Simulation summary

Mg-substituted wurtzite BeO (4.17% cation-site substitution), cell relaxed to zero stress, single Be46Mg2O48 SQS, all units switched together via the layered hexagonal phase
functional: GGA-PBEsol
remark: not checked against measurements
polarisation switching barrier: 288.7 meV per formula unit
energy offset of the reversed-polarization state from the starting state, without dopant migration: 0.0 meV per formula unit

gaseous TaF4(NH2), name: amidotetrafluorotantalum
functional: G0W0@ωB97X-D3(BJ)//ωB97X-D3(BJ)
remark: not checked against measurements
IE of occupied level 7, numbered from the top with degenerate levels merged: 16.2 eV
IE of occupied level 8, numbered from the top with degenerate levels merged: 16.4 eV
IE of occupied level 9, numbered from the top with degenerate levels merged: 16.9 eV
IE of occupied level 10, numbered from the top with degenerate levels merged: 17.0 eV
IE of occupied level 11, numbered from the top with degenerate levels merged: 17.6 eV
IE of occupied level 12, numbered from the top with degenerate levels merged: 18.2 eV

Al(C2H5)2(dmap) adsorbed on Al-terminated NiAl(100), dmap: 1-dimethylamino-2-propoxide
functional: optB88-vdW//rev-vdW-DF2
remark: the same calculation in rev-vdW-DF2 missed its lab check on binding energies
ΔG of adsorption at 200 °C and a pressure of 10 Pa, harmonic adsorbate model: -0.89 eV
ΔG of adsorption at 300 °C and a pressure of 10 Pa, harmonic adsorbate model: -0.57 eV
ΔG of adsorption at 400 °C and a pressure of 10 Pa, harmonic adsorbate model: -0.26 eV

clean Ru(0001) surface, C atom (bonded to H, 2 C and Mo; C-C 1.47 to 1.48 Å, C-Mo 2.23 Å) of intact adsorbed Mo(C6H6)2, surface coverage 0.99 nm⁻²
functional: r²SCAN on r²SCAN+rVV10 geometries
remark: partly dissociated, with a bond stretched by over 18%; at best metastable, as a reacted form is lower
ground-state Bader charge of C: -0.19 e
Q_Bader of C (final state, incl. core-hole charge): -1.14 e
extra electrons in the adsorbate's Bader volumes with the core hole relative to the ground state (overestimate of charge transfer): 0.92

monoclinic ZrO2, substitutional nitrogen impurity at the oxygen site, O site with Zr coordination number 3 and average bond distance 2.09 Å, supercell moment 0 μB for charge +5, 1 μB for charge +4
functional: HISS
remark: it has rearranged away from the named sites; an unsure charge correction; such values missed their lab check
lattice relaxation energy in charge state +5, starting from the relaxed structure of charge state +4: 1.52 eV
dimensionless Huang–Rhys coupling constant S for the defect relaxing in charge state +5 from its charge +4 geometry: 32
effective phonon energy ħΩ in charge state +5, along the +5/+4 configuration coordinate: 44 meV
lattice relaxation energy in charge state +4, starting from the relaxed structure of charge state +5: 1.55 eV
dimensionless Huang–Rhys coupling constant S for the defect relaxing in charge state +4 from its charge +5 geometry: 30
effective phonon energy ħΩ in charge state +4, along the +5/+4 configuration coordinate: 47 meV

Si dangling bond (backed by three O) after S addition, near the SiO2/Si(110) interface, distance from interface 2 into the amorphous SiO2: 4.3 Å
functional: HSE
remark: one site in one model; the site was built around H, so may be tight; a lower structure may be missing; not checked against measurements
passivation reaction energy (negative if exothermic) exchanging atoms with orthorhombic S8 (Fermi level at mid-gap of Si): -0.35 eV
energy of passivation by H2S with release of H2 (exothermic if negative), Fermi level at mid-gap of silicon: 0.08 eV

diamond (C), germanium–vacancy pair, charge +1, spin 1/2, about C2h symmetry, nucleus: C with 4 C at 1.53 to 1.56 Å, 1.53 Å from the atom with the most spin, mean of 2 alike
functional: HSE
A(¹³C) principal value (smallest in magnitude): -6.52 MHz
middle principal component of the carbon-13 HFC tensor (ordered by magnitude): -8.50 MHz
¹³C hyperfine tensor eigenvalue with the largest absolute value: -9.20 MHz
core spin-polarisation contribution to the ¹³C Fermi contact term: 0.48 MHz

the gas-phase dissociative ionization e⁻ + CoCp(CO)(OH2) → Co(CO)(OH2)⁺ + Cp + 2 e⁻
functional: B2GP-PLYP-D3(BJ)//ωB97X-D3(BJ)
remark: not checked against measurements; a ground state's spin is unsure; spin-contaminated
thermochemical reaction threshold ΔE(0 K): 8.50 eV